Calculated properties

r2SCAN with HSE06 band edges gives N incorporated on the O sublattice in strontium oxide SrO₃ (Aea2) (Wyckoff position 4a (0, 0, 0.47)) a number of unpaired spins in charge state +1 of 0.00, a number of unpaired spins in charge state 0 of 1 and a number of unpaired spins in charge state -1 of 0.00. r2SCAN with HSE06 band edges predicts that an O vacancy in barium hafnium oxide Ba₄Hf₃O₁₀ (I4/mmm) (Wyckoff 4e, x = 0, y = 0, z = 0.07) (remark: further charges may be stable) has a number of unpaired spins in charge state +2 of 0.00, a number of unpaired spins in charge state +1 of 1 and a number of unpaired spins in charge state 0 of 0.00. r2SCAN with HSE06 band edges predicts that Sb incorporated on the Ge sublattice in clinopyroxene magnesium metagermanate has a number of unpaired spins in charge state +1 of 0.00, a number of unpaired spins in charge state 0 of 1 and a number of unpaired spins in charge state -1 of 0.00. r2SCAN with HSE06 band edges gives Mg incorporated on the Na sublattice in Na₂HfSi₂O₇ (P1̄) (2i site at (0.26, 0.15, 0.51)) (remark: further charges may be stable) a number of unpaired spins in charge state +1 of 0.00 and a number of unpaired spins in charge state 0 of 1. r2SCAN+rVV10 with HSE06 band edges gives La on Ca's site in Ca3AsCl3 (Pm-3m) (remark: further charges may be stable) a number of unpaired spins in charge state +1 of 0.00 and a number of unpaired spins in charge state 0 of 1. r2SCAN with HSE06 band edges gives Mg incorporated on the Y sublattice in K-phase YSiO₂N (C2/c) (Wyckoff 4e, x = 0, y = 0.01, z = 0.25) (remark: further charges may be stable; By its imaginary polar vibration the perfect crystal would distort at 0 K, and these numbers are for the undistorted form) a number of unpaired spins in charge state 0 of 1 and a number of unpaired spins in charge state -1 of 0.00. r2SCAN with HSE06 band edges gives La incorporated on the Ca sublattice in CaTe₂O₅ (P2₁/c) a number of unpaired spins in charge state +1 of 0.00, a number of unpaired spins in charge state 0 of 1 and a number of unpaired spins in charge state -1 of 0.00. r2SCAN with HSE06 band edges predicts that Bi incorporated on the Pb sublattice in tetragonal lead titanium oxide (P4mm) (remark: further charges may be stable) has a number of unpaired spins in charge state +1 of 0.00 and a number of unpaired spins in charge state 0 of 1. r2SCAN with HSE06 band edges predicts that F incorporated on the O sublattice in bismuth magnesium oxide Bi₂MgO₄ (C2/m) (4i site at (0.38, 0, 0.55)) has a number of unpaired spins in charge state +1 of 0.00, a number of unpaired spins in charge state 0 of 1 and a number of unpaired spins in charge state -1 of 0.00. r2SCAN with HSE06 band edges gives K incorporated on the Ba sublattice in barium samarium platinum oxide BaSm₂PtO₅ (P4/mbm) (remark: further charges may be stable) a number of unpaired spins in charge state 0 of 1 and a number of unpaired spins in charge state -1 of 0.00. r2SCAN+rVV10 with HSE06 band edges gives a Se vacancy in spinel Er₂MgSe₄ (remark: further charges may be stable) a number of unpaired spins in charge state +2 of 0.00, a number of unpaired spins in charge state +1 of 1 and a number of unpaired spins in charge state 0 of 0.00. r2SCAN with HSE06 band edges gives O vacancy in Sr4Cu2O7 (P21/c) (site 4e at 0.0 0.51 0.77) (remark: further charges may be stable) a number of unpaired spins in charge state +1 of 1 and a number of unpaired spins in charge state 0 of 0.00.